Simulation summary

monoclinic Ga2O3, oxygen divacancy by r2SCAN => metastable (+3/+2) thermodynamic transition level above the valence band edge 0.49 eV, metastable (+2/+1) thermodynamic transition level above the valence band edge 2.48 eV, metastable (+1/0) thermodynamic transition level above the valence band edge 1.53 eV
rhombohedral perovskite AlLaO3, substitutional Sr on the La site adjacent to the H interstitial by HSE06 => metastable (-1/-2) thermodynamic transition level above the valence band edge 3.37 eV, metastable (-1/-2) thermodynamic transition level below the conduction band edge 2.09 eV
α-quartz GeO2 (P3121), substitutional F on the O site adjacent to substitutional P on the Ge site by HSE06 => metastable (+2/+1) thermodynamic transition level above the valence band edge 4.37 eV, metastable (+2/+1) thermodynamic transition level below the conduction band edge 1.18 eV
monoclinic O2Zr (P21/c), substitutional Cl on the O site adjacent to substitutional Sr on the Zr site by HSE06 (remark: Cl_O–Sr_Zr(+2) is lower with its parts further apart) => metastable (+3/+2) thermodynamic transition level above the valence band edge 1.13 eV, metastable (+3/+2) thermodynamic transition level below the conduction band edge 4.15 eV
baddeleyite-type HfO2, substitutional Ba on the Hf site adjacent to substitutional C on the O site by r2SCAN (remark: the host may rearrange around Ba_Hf–C_O(+6); Ba_Hf–C_O(+6) may not be converged) => metastable (+6/+5) thermodynamic transition level above the valence band edge -0.22 eV
α-Al2O3 (R-3c), substitutional Cl on the O site adjacent to substitutional La on the Al site by r2SCAN (remark: Cl_O–La_Al(-1) is lower with its parts further apart; the host may rearrange around Cl_O–La_Al(-1)) => metastable acceptor ionization energy (0/-1) 7.07 eV
diamond (C), substitutional As atom adjacent to a substitutional As atom by r2SCAN (remark: As_C–As_C(0) is lower with its parts further apart; As_C–As_C(-1) is lower with its parts further apart) => metastable acceptor ionization energy (0/-1) 4.43 eV
4H-CSi (P63mc), substitutional Al on the Si site adjacent to substitutional B on the C site by HSE06 => metastable (+4/+3) thermodynamic transition level above the valence band edge 0.37 eV, metastable (+4/+3) thermodynamic transition level below the conduction band edge 2.77 eV, metastable (+3/+2) thermodynamic transition level above the valence band edge 0.52 eV, metastable (+3/+2) thermodynamic transition level below the conduction band edge 2.62 eV
quartz (O2Si) (P3221), substitutional F on the O site adjacent to substitutional N on the O site by r2SCAN (remark: F_O–N_O(-1) is lower with its parts further apart) => metastable (-1/-2) thermodynamic transition level above the valence band edge 4.59 eV